DFT results

## BaAl$_{2}$SnO$_{6}$ (R$\bar{3}$, #148)
hybrid DFT (HSE06) results
formation energy: -2.7 eV/atom